First-principles data

Q: What does r2SCAN give for H_O in wurtzite BeO (space group No. 186)?
A: The H–Be nearest-neighbour bond length for charge -1 is 1.36 Å and the H off-site displacement, q = -1 is 1.69 Å.